First-principles data

| formula | space group | system | functional | remark | result | lab value |
|---|---|---|---|---|---|---|
| KSrCO3F | P-6m2 | -0.75% uniaxial strain along [0001] | DFT-PBE | - | electron effective mass 0.62 m_0 | - |
| W$_2$MoSi$_6$ | C222 | - | DFT-PBE | - | largest Mo–ligand distance in the first coordination shell 2.697 Å | - |
| zirconium silicate | I4$_1$/amd | uniaxially strained by +0.75% along [001] | rigid-ion Morse (force field) | - | total energy per atom referenced to zero strain 0.755 meV per atom; uniaxial stress σ (positive in tension) 2.934 GPa | - |
| rock-salt silicon carbide | - | - | DFT-PBE | doubtful: it includes the strain energy of another functional's geometry | formation energy per atom 0.4 eV/atom | SiC (3C, F-43m): formation enthalpy = -62.7 kJ/mol (298 K) |
| Ga3AlP3As | Cm | -1.5% biaxial strain in the (010) plane | GFN1-xTB (tight binding) | - | volume 22 Å3/atom | - |
| β-zirconium nitride iodide | - | -1.5% isotropic strain within the (0001) plane | MACE-MPA-0+D3(BJ) (machine-learned potential) | - | volume 20 Å3/atom | - |
| TaNbO$_5$ | P2/m | strained +1.12% in shear between [010] and [100] | DFT-PBEsol | doubtful | electron effective mass 0.41 m_0 | - |
| Sn$_3$PtSe$_8$ | C2/m | - | PBE+D3(BJ) | - | formation energy per atom -0.4 eV/atom | - |
| MgCdZnO$_3$ | P3m1 | uniaxially strained by +0.75% along [1$\bar{1}$00] | GLLB-SC | - | theoretical minimum vertical band gap 2.510 eV | - |
| CdZn$_5$S$_5$Se | P3m1 | - | DFT-PBE | - | harmonic mean of the directional hole effective masses 0.418 m_0; G$_{VRH}$ 27.96 GPa; Young's modulus E in the Hill approximation 73.11 GPa; C11 101.8 GPa; C12 46.77 GPa | - |
| HgZn3Se2Te2 | P3m1 | - | PET-OMAD-S (machine-learned potential) | - | lowest zone-center optical phonon frequency (negative if imaginary) 12.53 cm^-1 | - |
| monoclinic AgInCl4 (silver indium chloride) | C2/m, monoclinic | - | DFT (LDA) | doubtful: it includes the strain energy of another functional's geometry | formation energy per atom -1.0 eV/atom | - |